Computed values

Q: What does PBE0-D3(BJ) give for gaseous Al(C2H5)3?
A: The dipole moment is 0.00 D, the HOMO energy is -6.91 eV, the calculated HOMO-LUMO gap is 6.45 eV, the zero-point energy is 506.6 kJ/mol and the standard entropy at 298 K is 437 J/(mol K).

Task: estimate the PBE0-D3(BJ) result for gaseous TiCl3(SMe).
Answer: dipole moment 2.21 D, HOMO energy -7.85 eV, calculated HOMO-LUMO gap 4.45 eV, zero-point energy 113.4 kJ/mol, standard entropy at 298 K 435 J/(mol K) and harmonic wavenumber of the strongest infrared band 510 cm-1